In12ScCa3 in P4/mmm by r2SCAN => spectral extent of optical hyperbolicity 0.00 eV, average interband contribution to Im(ε) in the 800–2500 nm range 59
BiMg14Sb in P-6m2 by r2SCAN => spectral extent of optical hyperbolicity 0.00 eV, average interband contribution to Im(ε) in the 800–2500 nm range 76
La5Co2Al3 in Cmcm by r2SCAN => spectral extent of optical hyperbolicity 0.00 eV, average interband contribution to Im(ε) in the 800–2500 nm range 41
AuAg2Sr2 in C2/m by r2SCAN => spectral extent of optical hyperbolicity 0.00 eV, average interband contribution to Im(ε) in the 800–2500 nm range 30
ZnPd4Ca5 in P4/mmm by r2SCAN => spectral extent of optical hyperbolicity 0.00 eV, average interband contribution to Im(ε) in the 800–2500 nm range 43
AuNdGe in P6_3mc by r2SCAN => spectral extent of optical hyperbolicity 0.00 eV, average interband contribution to Im(ε) in the 800–2500 nm range 23
Sn3RuNb12 in Pmmm by r2SCAN => spectral extent of optical hyperbolicity 0.00 eV, average interband contribution to Im(ε) in the 800–2500 nm range 63
YInSn2 in P4/mmm by r2SCAN => spectral extent of optical hyperbolicity 0.00 eV, average interband contribution to Im(ε) in the 800–2500 nm range 50
In12ZnCa3 in P4/mmm by r2SCAN => spectral extent of optical hyperbolicity 0.00 eV, average interband contribution to Im(ε) in the 800–2500 nm range 78
Zn4Zr3Se in I4/mcm by r2SCAN => spectral extent of optical hyperbolicity 0.00 eV, average interband contribution to Im(ε) in the 800–2500 nm range 33
PtRh5Mg2B2 in P4/mbm by r2SCAN => spectral extent of optical hyperbolicity 0.00 eV, average interband contribution to Im(ε) in the 800–2500 nm range 34
Y5P4Te in Immm by r2SCAN => spectral extent of optical hyperbolicity 0.00 eV, average interband contribution to Im(ε) in the 800–2500 nm range 3.2
Mg2ZrNbN4 in P2/m by r2SCAN => spectral extent of optical hyperbolicity 0.31 eV, average interband contribution to Im(ε) in the 800–2500 nm range 1.1
Mg2PtCu in P4/mmm by r2SCAN => spectral extent of optical hyperbolicity 0.00 eV, average interband contribution to Im(ε) in the 800–2500 nm range 34
Al6Ga5Zn in C2/m by r2SCAN => spectral extent of optical hyperbolicity 0.00 eV, average interband contribution to Im(ε) in the 800–2500 nm range 68
AlCo2Pr2 in C2/c by r2SCAN => spectral extent of optical hyperbolicity 0.00 eV, average interband contribution to Im(ε) in the 800–2500 nm range 46
Mg8RhAg2 in Immm by r2SCAN => spectral extent of optical hyperbolicity 0.00 eV, average interband contribution to Im(ε) in the 800–2500 nm range 42
NaSrAg2Te4 in I4mm by r2SCAN+rVV10 => spectral extent of optical hyperbolicity 1.71 eV, average interband contribution to Im(ε) in the 800–2500 nm range 4.6
GaNi2Y in Pmma by r2SCAN => spectral extent of optical hyperbolicity 0.00 eV, average interband contribution to Im(ε) in the 800–2500 nm range 46
Ca2Mg5Zn2Al in P4/mbm by r2SCAN => spectral extent of optical hyperbolicity 0.00 eV, average interband contribution to Im(ε) in the 800–2500 nm range 56
In10Ag2Ba in Fmmm by r2SCAN => spectral extent of optical hyperbolicity 0.00 eV, average interband contribution to Im(ε) in the 800–2500 nm range 75
Ir2Zn3Sn2 in P63/mmc by r2SCAN => spectral extent of optical hyperbolicity 0.00 eV, average interband contribution to Im(ε) in the 800–2500 nm range 31
LaMnC in P4/nmm by r2SCAN+rVV10 => spectral extent of optical hyperbolicity 0.00 eV, average interband contribution to Im(ε) in the 800–2500 nm range 30
Al2TiHf in P4/mmm by r2SCAN => spectral extent of optical hyperbolicity 0.00 eV, average interband contribution to Im(ε) in the 800–2500 nm range 27
SnPd2Mg8 in C2/m by r2SCAN => spectral extent of optical hyperbolicity 0.00 eV, average interband contribution to Im(ε) in the 800–2500 nm range 63
YAu2Zn2Ga in P-3m1 by r2SCAN => spectral extent of optical hyperbolicity 0.00 eV, average interband contribution to Im(ε) in the 800–2500 nm range 55
In2La4C in I4_1/amd by r2SCAN => spectral extent of optical hyperbolicity 0.00 eV, average interband contribution to Im(ε) in the 800–2500 nm range 31
AlCoFe2 in Immm by r2SCAN => spectral extent of optical hyperbolicity 0.00 eV, average interband contribution to Im(ε) in the 800–2500 nm range 22
Ir4Mg7La3 in C2/m by r2SCAN => spectral extent of optical hyperbolicity 0.00 eV, average interband contribution to Im(ε) in the 800–2500 nm range 44
Ti3Se in I-4 by r2SCAN => spectral extent of optical hyperbolicity 0.00 eV, average interband contribution to Im(ε) in the 800–2500 nm range 43
Ta3Mo4 in R-3m by r2SCAN => spectral extent of optical hyperbolicity 0.00 eV, average interband contribution to Im(ε) in the 800–2500 nm range 41
Ba2Zn6GaAl in C2/m by r2SCAN => spectral extent of optical hyperbolicity 0.00 eV, average interband contribution to Im(ε) in the 800–2500 nm range 46